First-principles data

## Hf2TaS3Se3 (space group R3), sheet, 1 layer
r²SCAN+D3(BJ) results
enthalpy of formation: -1.38 eV atom⁻¹

## trigonal BaRhBiO6 (space group P312)
SevenNet-l3i5 (machine-learned potential) results
remark: without LO-TO splitting
ω_max(Γ): 573 cm^-1

## TiAg2Cu3Al4 (space group Cm), (010) surface, 8.3 Å film
optPBE-vdW results
work function φ: 4.40 eV

## tetragonal Zr2Co2Sn (space group P4/mbm), (100) surface plane, 14.2 Å thick film
MGGAC results
work function φ: 3.54 eV

## hexagonal Y6AlSb2 (space group P-62m), neutral Al_Sb defect, simulation box of 27 atoms
DFT (r2SCAN) results
DOS within ~0.4 eV of EF: 1.203 states/eV per atom

## Nb2CN (space group P63/mmc), B substituting for C, 1 in 8
DFT (r2SCAN) results
DOS within ~0.4 eV of EF: 0.365 states/eV per atom

## h-WO3 (space group P6_3/mcm), N_O defect (next to 1 W), 1 out of 18
DFT (PBEsol) results
computed HOMO-LUMO energy gap ΔEHL: 0.000 eV

## In2VO5 (space group Cmcm), (010) surface, 10.7 Å film
MACE-MPA-0 (machine-learned potential) results
surface formation energy: 0.80 J m⁻²